DFT results

Task: estimate the r2SCAN ΔSCF on r2SCAN+rVV10 geometries result for a surface W atom (bonded to H and 10 W, and to 2 C of the adsorbate; 0.1 Å above the adsorbate-free surface's top heavy atom) beside the adsorbed product of the step Et* → CH2=CH2* + H* (earlier: Et is adsorbed alone) on clean W(110) (0.88 nm⁻² coverage) (remark: its lab check passed, but had no case like this; the product may have lower forms).
Answer: core-level W 4f7/2 binding energy (from the Fermi level, calibrated to one measured line) 31.39 eV, core-level W 4f7/2 binding-energy shift (relative to the substrate's own line) 0.00 eV, initial-state part of the W 4f7/2 shift (relative to the substrate's own line) 0.13 eV and final-state (screening) part of the W 4f7/2 shift (relative to the substrate's own line) -0.13 eV